Simulation summary

r2SCAN with independent particles and HSE06's gap gives CdBa2O2S (space group R3m) (gap: HSE06, wavelength: 589, thickness: 500) an electronic permittivity by independent particles of 4.26. r2SCAN+rVV10 with independent particles and HSE06's gap predicts that GaAgTl2F6 (space group R-3) (gap: HSE06, wavelength: 589, thickness: 500) has an electronic permittivity by independent particles of 3.14. Experimentally, CdGeP2 (chalcopyrite, I-42d) has an electronic permittivity of 9.85. r2SCAN+D4 with independent particles and HSE06's gap predicts that CdGeP2 (space group Pna21) (gap: HSE06, wavelength: 589, thickness: 500) has an electronic permittivity by independent particles of 9.66. r2SCAN+rVV10 with independent particles and G0W0's gap predicts that YBH4Br2 (space group I222) (gap: G0W0, wavelength: 589, thickness: 500) has an electronic permittivity by independent particles of 3.09. r2SCAN with independent particles and HSE06's gap gives ordered In0.2Al0.8P (space group R3m) (gap: HSE06, wavelength: 589, thickness: 500) an electronic permittivity by independent particles of 7.57. r2SCAN+D4 with independent particles and HSE06's gap predicts that LiH2PO4·H2O (space group P1) (gap: HSE06, wavelength: 589, thickness: 500) has an electronic permittivity by independent particles of 2.30. r2SCAN with independent particles and HSE06's gap gives IrAg2LiF6 (space group R-3) (gap: HSE06, wavelength: 589, thickness: 500) an electronic permittivity by independent particles of 3.03. PBE with independent particles and HSE06's gap gives Dy4Ra3O9 (space group R32) (gap: HSE06, wavelength: 589, thickness: 500) an electronic permittivity by independent particles of 4.05. r2SCAN+rVV10 with independent particles and HSE06's gap gives AuLu2KO4 (space group P-3m1) (gap: HSE06, wavelength: 589, thickness: 500) an electronic permittivity by independent particles of 4.49. r2SCAN+rVV10 with independent particles and r2SCAN+rVV10's gap gives Cs2InAsCl6 (space group Fm-3m) (gap: own, wavelength: 589, thickness: 500) an electronic permittivity by independent particles of 9.38. r2SCAN with independent particles and HSE06's gap predicts that EuSO4 (europium(II) sulfate) (space group I4_1/a) (gap: HSE06, wavelength: 589, thickness: 500) has an electronic permittivity by independent particles of 3.00. r2SCAN with independent particles and HSE06's gap predicts that LaB3O6 (space group C2/c) (gap: HSE06, wavelength: 589, thickness: 500) has an electronic permittivity by independent particles of 2.91. r2SCAN with independent particles and HSE06's gap gives MgSiF6 (space group R-3) (gap: HSE06, wavelength: 157, thickness: 500) an electronic permittivity by independent particles of 1.85. r2SCAN+rVV10 with independent particles and G0W0's gap gives ordered RbAcSe0.5S1.5 (space group Pm) (gap: G0W0, wavelength: 589, thickness: 500) an electronic permittivity by independent particles of 4.03. r2SCAN+rVV10 with independent particles and HSE06's gap predicts that La3BiS6 (space group P21/m) (gap: HSE06, wavelength: 589, thickness: 500) has an electronic permittivity by independent particles of 8.22. r2SCAN+U with independent particles and HSE06's gap predicts that HfMnF6 (space group Pmn2_1) (gap: HSE06, wavelength: 589, thickness: 500) has an electronic permittivity by independent particles of 2.58.